Simulation summary

Crystal, Symmetry, System, Method, Remark, Result, experiment
Mg6MnO8, "Fm-3m, no. 225", +1% uniaxial strain along [001], LDA+U, -, maximum local spin moment 2.840 μB, -
Cs2CdClI3, "Immm, no. 71", -, r2SCAN, doubtful, directional harmonic mean hole mass ⟨1/mh*⟩⁻¹ 2.235 mₑ, -
In5N2As2Sb, "R3m, no. 160", -2% uniaxial strain along [0001], SOGGA, -, volume 23.3 A^3/atom, -
Ni4Pd3In3, "P2/m, no. 10", -, rVV10, -, electronic density of states near the Fermi level (within about 0.2 eV) 0.788 states/eV per atom, -
UGeSe, I4/mmm, "+1.5% uniaxial strain along [001], other dimensions held", mBEEF, -, electronic density of states near the Fermi level (within about 0.2 eV) 1.609 states/eV per atom; spin polarisation of the electronic states near the Fermi level 87.10 %; maximum local spin moment 2.158 μB, "unstrained UGeSe (UGeTe type, I4/mmm): ordered moment = 0.3 μB (for U)"
V5RuFe4, "P4/mmm, no. 123", -, PBEsol+SOC, -, magnetic moment 0.36 μ_B/atom, -
CaAuIn, "Pnma, no. 62", at 2 GPa, r2SCAN, -, calculated bandgap energy 0.00 eV, -
In2Ga3As4Sb, "I-4m2, no. 119", "+2% uniaxial strain along [100], other dimensions held", r2SCAN, -, elastic strain energy 3.431 meV per atom; uniaxial stress (tension positive) 2.132 GPa, -
Al5GaP5As, "Pmm2, no. 25", +6.75% shear strain between [001] and [010], SCAN+rVV10, -, calculated Eg (direct) 1.519 eV, -
Sb2As2Te3, "Pm, no. 6", at 1.5 GPa, r2SCAN+D3(BJ), -, unit cell dimension a 7.124 Å; cell length b 4.118 Å; c-axis lattice parameter 13.46 Å; D_calc 6.634 g/cm3; mean nearest-neighbour (NN) spacing 2.838 Å; minimum first-shell coordination distance d_min of As 2.731 Å, -
Ag3Cu3Sn2, Pmmm, -, r2SCAN, -, incompressibility 102 GPa, -
BeHgGe2P4, Aem2, -, r2SCAN, -, calculated bandgap energy 0.73 eV, -
Ca3AsClBr2, "P4/mmm, no. 123", -, PBEsol, -, C33 89.56 GPa; C44 17.79 GPa; Poisson's ratio from the Hill-averaged bulk and shear moduli 0.233; longitudinal wave speed cL in a polycrystal 4.679 km s⁻¹; transverse elastic wave velocity in the polycrystal 2.760 km s⁻¹; θD from elastic constants 299.9 K, -
NbMoC2, "P-6m2, no. 187", -, PBEsol, -, incompressibility 326 GPa, -
Ti4InN2S, "P-6m2, no. 187", -2.4% biaxial strain in the (11-20) plane, PET-OMat-S (machine-learned potential), -, elastic strain energy 15.69 meV per atom; mean in-plane normal stress in the tension-positive convention -8.018 GPa, -
molybdenum trisulfide (MoS3), "Pnma, no. 62", "+2.4% biaxial strain in the (001) plane, other dimensions held", r2SCAN+rVV10, -, electron band mass 1.34 mₑ, -
ZrMo2SnTe8, P2/m, at 4 GPa, SCAN+rVV10, -, electronic density of states near the Fermi level (within about 0.4 eV) 0.559 states/eV per atom, -
In2GaS, "Cmcm, no. 63", -3% biaxial strain in the (010) plane, r2SCAN, doubtful, elastic strain energy 10.16 meV per atom, -
tin monosulfide (SnS), "Pm-3m, no. 221", -, optPBE-vdW, -, electronic density of states near the Fermi level (within about 0.2 eV) 0.477 states/eV per atom; average vF 5.287 10⁵ m/s, -
CdZn5STe3Se2, "Pm, no. 6", -, PET-OMat-S (machine-learned potential), -, lowest optical phonon frequency at Γ (imaginary shown as negative) 33.26 1/cm, -
Co5Pb, Cmmm, no spin, r2SCAN, -, volume 12.0 A^3/atom, -
TaV2Ni6Mg3, "Cmmm, no. 65", -, BEEF-vdW, -, formation energy from the elements -0.16 eV atom⁻¹, -
HfAuCuIn, "F-43m, no. 216", on the lattice of HfPdCuIn, r2SCAN, -, mean nearest-neighbour (NN) spacing 2.794 Å; average nearest-neighbor distance at the 8-coordinate Au site 2.794 Å, -
Sn2LaPt, "Cmcm, no. 63", -, PBEsol, -, volume 23.7 A^3/atom, -